a collision-limit estimate on ωB97M(2)//PBE0-D3(BJ) predicts that the gas-phase reaction [NiI2]2 → 2 NiI2 (remark: not checked against measurements; a ground state's spin is unsure) has a log10 of an upper bound on the high-pressure rate constant in s⁻¹ (200 °C) of 1.0, a log10 of an upper bound on the high-pressure rate constant in s⁻¹ (300 °C) of 4.0 and a log10 of an upper bound on the high-pressure rate constant in s⁻¹ (400 °C) of 6.0. a collision-limit estimate on r²SCAN-D4//PBE0-D3(BJ) predicts that the gas-phase reaction Sn(CH2tBu)Cl3 → SnCl3 + CH2tBu (remark: not checked against measurements) has a log10 of an upper bound on the high-pressure rate constant in s⁻¹ (200 °C) of -7.5, a log10 of an upper bound on the high-pressure rate constant in s⁻¹ (300 °C) of -2.6 and a log10 of an upper bound on the high-pressure rate constant in s⁻¹ (400 °C) of 0.8.